Computed values

formula	system	measured	functional	lattice constant a [Å]	lattice constant c [Å]	density [g/cm³]	mean distance to the nearest neighbour [Å]	shortest distance from Fe to its first shell of neighbours [Å]	longest distance from Fe to its first shell of neighbours [Å]
ε-Fe<sub>3</sub>N	(11-20) biaxial strain, ε = +2%	unstrained Fe3N (P6322): density 7.36 g/cm³; unstrained Fe3N (hexagonal, P6322): a = 2.7 Å (hcp iron subcell)	DFT-PBEsol	4.626	4.349	7.629	1.878	1.871	1.897